r²SCAN gives polar orthorhombic hafnium(IV) oxide (Pca21) (remark: without LO-TO splitting) a highest Γ-point phonon frequency of 742 cm-1. In the lab, HfO2 (monoclinic, P21/c) shows a highest zone-centre phonon of 774 cm⁻¹ (highest Raman-active mode, Raman spectroscopy).